{"compound": "OH-terminated a-WO3 (4.1 OH/nm²) as a model for tungsten native oxide", "system": "reaction O-H* + Ru(C6H6)(chd) → O-Ru(C6H6)(chd·H)* (Ru(C6H6)(chd) = (benzene)(1,3-cyclohexadiene)ruthenium), surface cell area 1.46 nm²", "method": "r²SCAN+rVV10", "remark": "one patch of a glass that a learned potential made", "d_H-C (new bond, product state) [angstrom]": 1.09, "d_Ru-O (new bond, product state) [angstrom]": 2.21}
{"compound": "a-Si3N4 surface bearing 4.3 NH2 groups and 4.3 NH groups per nm²", "system": "reaction N-H* + IiPr → N* and (IiPr·H)* (IiPr = 1,3-diisopropylimidazol-2-ylidene), surface cell area 2.33 nm²", "method": "r²SCAN+rVV10", "remark": "its edge-sharing tetrahedra may be unusually reactive; one patch of a glass that a learned potential made; the slab has a lower form", "d_H-C (new bond, product state) [angstrom]": 1.09}
{"compound": "methylated amorphous SiO2 (a model of SiOCH), with 2.8 Si-CH3 and 1.4 OH per nm²", "system": "reaction O-H* + Ru(PhEt)(Et-chd) → O-Ru(Et-chd)(PhEt·H)* (Ru(PhEt)(Et-chd) = (1-ethyl-1,4-cyclohexadiene)(ethylbenzene)ruthenium), 1.45 nm² cell", "method": "r²SCAN+rVV10", "remark": "one patch of a glass that a learned potential made; the slab may have a lower form", "d_H-C (new bond, product state) [angstrom]": 1.09, "d_Ru-O (new bond, product state) [angstrom]": 2.18}
{"compound": "H-terminated Si(100)-(2×1), one H per surface dimer atom", "system": "reaction Si-H* + Mo(PhEt)2 → Si-Mo(PhEt)(PhEt·H)* (Mo(PhEt)2 = bis(ethylbenzene)molybdenum), surface cell area 1.18 nm²", "method": "r²SCAN+rVV10", "d_H-C (new bond, product state) [angstrom]": 1.19, "d_Mo-Si (new bond, product state) [angstrom]": 2.64}
{"compound": "4H-polytype SiC(000-1) otherwise covered by H", "system": "reaction NH2* → NH* + H* (decomposition of an adsorbed fragment; the group's H moves to a surface C atom that is two bonds from its site) at two neighbouring top atoms (C-NH2 and bare C), 0.98 nm² supercell", "method": "r²SCAN+rVV10", "r(H-C), bond formed, in the product geometry [angstrom]": 1.10}
{"compound": "hydroxylated m-ZrO2(-111) with 4.5 bridging OH/nm²", "system": "reaction O-H* + Ru(PhEt)(Et-chd) → O-Ru(PhEt)(Et-chd·H)* (Ru(PhEt)(Et-chd) = (1-ethyl-1,4-cyclohexadiene)(ethylbenzene)ruthenium), surface cell area 1.33 nm²", "method": "r²SCAN+rVV10", "d_H-C (new bond, product state) [angstrom]": 1.09, "d_Ru-O (new bond, product state) [angstrom]": 2.24}